First-principles data

1. triclinic C₆H₅FN₂ [P-1], at 4 GPa: EV93 (remark: doubtful) effective mass of electrons 5.12 m_0
2. monoclinic VHfO₄ [C2/m], +2.4% biaxial (001) strain at constant perpendicular cell length: DFT-r2SCAN (remark: doubtful) effective mass of electrons 4.14 m_0